DFT results

compound, functional, remark, result
S/Cu(111) (single adatom), transition-state theory on RPBE with r²SCAN+rVV10's prefactor, "the same calculation in r2SCAN+rVV10 missed its lab check on barriers; only a scale, as the barrier is under 3 kT", jump rate per path along the easiest diffusion direction at 400 °C 2.3e+11 s⁻¹
"Pt/Ru(0001) (single adatom, 1 ML H in fcc hollows)", transition-state theory on rev-vdW-DF2, "the same calculation in r2SCAN+rVV10 missed its lab check on barriers; the adatom is metastable, as it's lower once it enters or rearranges the surface; the prefactor is assumed, and may be tenfold off; only a scale, as the barrier is under 3 kT", jump rate per path along the easiest diffusion direction at 25 °C 6.2e+12 s⁻¹; jump rate per path along the easiest diffusion direction at 100 °C 7.8e+12 s⁻¹; jump rate per path along the easiest diffusion direction at 250 °C 1.1e+13 s⁻¹; jump rate per path along the easiest diffusion direction at 400 °C 1.4e+13 s⁻¹
one Ru atom adsorbed on two Mo monolayers grown pseudomorphically on Ta(110), transition-state theory on PBEsol with r²SCAN+rVV10's prefactor, not checked against measurements; the added element's arrangement is assumed, jump rate per path along the easiest diffusion direction at 25 °C 21 s⁻¹; jump rate per path along the easiest diffusion direction at 100 °C 3100 s⁻¹; jump rate per path along the easiest diffusion direction at 250 °C 950000 s⁻¹; jump rate per path along the easiest diffusion direction at 400 °C 2.3e+07 s⁻¹
Ru monomer on W(110) with a quarter of the first-layer atoms replaced by Si, transition-state theory on RPBE with r²SCAN+rVV10's prefactor, not checked against measurements; the added element's arrangement is assumed, jump rate per path along the easiest diffusion direction at 25 °C 2e-05 s⁻¹; jump rate per path along the easiest diffusion direction at 100 °C 0.058 s⁻¹; jump rate per path along the easiest diffusion direction at 250 °C 500 s⁻¹; jump rate per path along the easiest diffusion direction at 400 °C 77000 s⁻¹